DFT results

With r2SCAN, we obtain for TaV2 on 3C-SiC(001) a γ$_{int}$ of 1.67 J m⁻².
With r²SCAN+rVV10, we obtain for the interface between NiAl(110) and Mo$_{2}$C(111) a work of separation of 2.85 J m⁻², a work of adhesion W$_{ad}$ (at most 2γ_metal) of 2.85 J m⁻², a contact angle of 65 ° and a film–substrate separation of 1.80 Å.
With r²SCAN+rVV10, we obtain for Cmc21 Si2N2O(110) on 4H SiC(11-20) a work of separation of 3.14 J m⁻², a shortest interfacial contact distance of 1.77 Å and an interface dipole Δ of -0.54 eV.
Calculations on a PbZr$_{0.25}$Ti$_{0.75}$O$_{3}$/Na$_{0.5}$Ag$_{0.5}$TaO$_{3}$ heterostructure grown on PbZr$_{0.25}$Ti$_{0.75}$O$_{3}$(001) with a dielectric-dependent hybrid + spin-orbit coupling yield a band offset VBM(first layer) − VBM(second layer) of 0.639 eV, a computed E$_{g}$(first layer) of 2.483 eV and a computed E$_{g}$(second layer) of 3.546 eV.
With r²SCAN+rVV10, we obtain for Cr(110) on Ta2O5(111) (B-type pentoxide structure) (remark: this method failed a lab check: a work of adhesion's change between two substrates) a work of separation of 1.86 J m⁻², a work of adhesion W$_{ad}$ (at most 2γ_metal) of 1.86 J m⁻² and a contact angle of 114 °.
With r²SCAN+rVV10 with HSE06 band edges, we obtain for the hexagonal WS$_{2}$(0001)/tetragonal AlInAs$_{2}$(112) [zincblende (110)] heterointerface a band offset VBM(film) − VBM(substrate) of -0.11 eV and a band offset CBM(film) − CBM(substrate) of -0.01 eV.
Calculations on a GaPSb (Sb content 75%)/InAs heterostructure grown on InAs(001) with HSE06 + spin-orbit coupling yield a band offset CBM(second layer) − CBM(first layer) of -0.661 eV, a band offset VBM(first layer) − VBM(second layer) of 0.518 eV, a computed E$_{g}$(first layer) of 0.443 eV and a computed E$_{g}$(second layer) of 0.300 eV.
Calculations on the O-terminated diamond(001)–CoAl interface with r2SCAN yield a γ$_{int}$ of -2.42 J m⁻².
Calculations on Cmcm HfGe2(021) on Pmmn Cu3Sn(001) with r²SCAN+rVV10 yield a work of separation of 1.52 J m⁻², a shortest interfacial contact distance of 2.44 Å and a work function difference (film minus the substrate) of 0.13 eV.
With r²SCAN+rVV10, we obtain for a Zn(0001) contact to 1L α-In$_{2}$Se$_{3}$ (tetrahedral In down) an unrelaxed work of separation W$_{sep}$ of 0.323 J m⁻², a vertical separation d$_{z}$ at the interface of 3.32 Å, a contact work function of 4.340 eV and a VL shift on addition of the two-dimensional layer of 1.244 eV.
With r²SCAN+rVV10, we obtain for cubic NdS(100)/trigonal SrZn$_{2}$As$_{2}$(10$\bar{1}$1) a shortest interfacial contact distance of 2.55 Å and an interface dipole Δ of -0.61 eV.
Calculations on rhombohedral Ni$_{3}$Se$_{2}$(10$\bar{1}$1)/orthorhombic CaBr$_{2}$(100) with r²SCAN+rVV10 yield a shortest interfacial contact distance of 2.44 Å and an interface dipole Δ of -0.99 eV.
With r²SCAN+rVV10 with HSE06 band edges, we obtain for monolayer MoSSe (Se side down) on graphite (remark: this method failed a lab check: a barrier's change between two contacts, against spectra) a φ$_{Bn}$ of 0.89 eV and a φ$_{Bp}$ of 1.057 eV.
Calculations on the AlGaSb$_{2}$(110)–Hf$_{2}$Ni interface with r²SCAN with HSE06 band edges (remark: this method failed its lab check) yield a φ$_{Bn}$ of 0.33 eV and a φ$_{Bp}$ of 0.52 eV.
Calculations on HfO$_{2}$ covered by crystalline Mo$_{3}$YN$_{4}$, with 7 O/nm² at the interface with r²SCAN with HSE06 band edges (remark: a learned potential made the glass; doubtful) yield a φ$_{Bp}$ of 3.951 eV.
Calculations on PtSTe on HfSe2 with HSE06 with r²SCAN's spin-orbit shift yield a computed E$_{g}$(bottom layer) of 1.132 eV and a computed E$_{g}$(top layer) of 1.230 eV.